- wurtzite gallium nitride (P6_3mc), Zn_Ga–Ge_Ga pair, most stable geometry for each charge state: HSE06 (remark: not checked against measurements) change in formation energy at a hydrostatic volume change of -1.5% (charge 0) 8 meV, change in formation energy at a hydrostatic volume change of +1.5% (charge 0) -8 meV, change in formation energy at -2% biaxial strain in the (001) plane (charge 0) 13 meV, change in formation energy at +2% biaxial strain in the (001) plane (charge 0) -28 meV, change in formation energy at -1% strain under uniaxial stress along [100] in the most favourable orientation (charge 0) 1 meV, change in formation energy at +1% strain under uniaxial stress along [100] in the most favourable orientation (charge 0) -8 meV
- alpha-alumina, Cl_O–C_Al pair, most stable geometry for each charge state: HSE06 (remark: the supercell may bias an open shell's anisotropy; not checked against measurements) change in formation energy at a hydrostatic volume change of -1.5% (charge +1, Fermi level at the valence band top) 255 meV, change in formation energy at a hydrostatic volume change of +1.5% (charge +1, Fermi level at the valence band top) -260 meV, change in formation energy at -2% biaxial strain in the (001) plane (charge +1, Fermi level at the valence band top) 629 meV, change in formation energy at +2% biaxial strain in the (001) plane (charge +1, Fermi level at the valence band top) -479 meV, change in formation energy at -1% strain under uniaxial stress along [100] in the most favourable orientation (charge +1, Fermi level at the valence band top) 65 meV, change in formation energy at +1% strain under uniaxial stress along [100] in the most favourable orientation (charge +1, Fermi level at the valence band top) -124 meV
- bixbyite indium oxide (Ia-3), O_i–W_In pair, most stable geometry for each charge state: HSE06 (remark: not checked against measurements) change in formation energy at a hydrostatic volume change of -1.5% (charge +3, Fermi level at the valence band top) 121 meV, change in formation energy at a hydrostatic volume change of +1.5% (charge +3, Fermi level at the valence band top) -122 meV, change in formation energy at -2% biaxial strain in the (001) plane in the most favourable orientation (charge +3, Fermi level at the valence band top) 194 meV, change in formation energy at +2% biaxial strain in the (001) plane in the most favourable orientation (charge +3, Fermi level at the valence band top) -139 meV, change in formation energy at -1% strain under uniaxial stress along [110] in the most favourable orientation (charge +3, Fermi level at the valence band top) 14 meV, change in formation energy at +1% strain under uniaxial stress along [110] in the most favourable orientation (charge +3, Fermi level at the valence band top) -51 meV